Computed values

When Ni₂ZrSb (P6₃/mmc) is calculated with PBEsol + SOC, the RMS Fermi speed is 0.27 ×10⁶ m/s, the ω_log is 15 meV, the Allen–Dynes root-mean-square phonon frequency ω_2 is 18 meV, the product λ⟨ω²⟩ of electron-phonon coupling strength and mean-square phonon energy is 130 meV², the λ-weighted median phonon energy is 15 meV and the high-energy cut-off of the phonon spectrum is 30 meV.
We ran DFT-r2SCAN on shandite-type Ni₃Sn₂S₂ and found that its RMS Fermi speed is 0.41 ×10⁶ m/s, its ω_log is 14 meV, its Allen–Dynes root-mean-square phonon frequency ω_2 is 19 meV, its product λ⟨ω²⟩ of electron-phonon coupling strength and mean-square phonon energy is 140 meV², its λ-weighted median phonon energy is 14 meV and its high-energy cut-off of the phonon spectrum is 49 meV.